DFT results

According to r²SCAN+rVV10, a neutral Mo-site vacancy in ordered W₀.₅Mo₀.₅S₂ (P3̄m1, no. 164) (48-atom cell, μ_i = μ_i(pure element)) (remark: doubtful: it includes the strain energy of another functional's geometry) has an E_form of 7.09 eV. At the DFT-LDA level, the (110) surface of Fe2CoNi (P4/mmm) (4.0 Å film) (remark: doubtful: the cells may differ in a second way, such as a distortion that only some of them made, so their differences needn't come from the stated change) shows a density of states within about 0.2 eV of the Fermi energy of 0.957 states/eV per atom, a spin polarization around the Fermi energy of -59.72 % and a largest atomic spin magnetic moment of 2.738 μ_B. At the DFT (PBEsol) level, a Ga-on-Si substitution in HfSiO₄ (F4̄3m, no. 216) (1 of 4 replaced) shows a total spin moment per cell of 0.998 μ_B and a largest atomic spin magnetic moment of 0.072 μ_B. At the DFT (PBEsol) level, the (010) facet of ordered Ga₀.₅Al₀.₅As (Cm, no. 8) (8.0 Å slab) shows an electron affinity χ of 3.88 eV. At the DFT (PBE) level, V substituting for Ta in TaCo2Ag (P4/mmm) (12.5% V) shows a density of states within about 0.4 eV of the Fermi energy of 0.527 states/eV per atom. According to r2SCAN meta-GGA, ordered Ta₀.₂₅Nb₀.₇₅O₂ (Pmmm, no. 47) has a formation energy of -2.81 eV per atom. According to DFT (PBEsol), a neutral Li-on-S antisite in Li2S (Immm) (under +3.6% of biaxial strain in the (110) plane, 24-atom cell) has a calculated widest DOS gap near the Fermi level E_F of 0.865 eV and a calculated energy gap between occupied and unoccupied states of 0.000 eV. According to HSE06 hybrid DFT, CuCr₂S₄ (I4₁/amd, no. 141) has a largest atomic spin magnetic moment of 2.744 μ_B.